Crystal & Functional & Cu-Cl distance in the transition state (breaking bond) [Å] & Al-Cl distance in the transition state (forming bond) [Å] & Magnitude of the transition state's imaginary frequency (rigid slab) [cm-1] & Net Bader charge on the adsorbate in the transition state [e] & Zero-point correction to the forward barrier [eV] \\
\hline
Al(C$_2$H$_5$)$_2$* + CuCl* → Al(C$_2$H$_5$)$_2$Cl* + Cu* on θ-CuAl$_2$(001) (Al termination) & rev-vdW-DF2 & 3.70 & 3.92 & 31 & -1.57 & 0.00 \\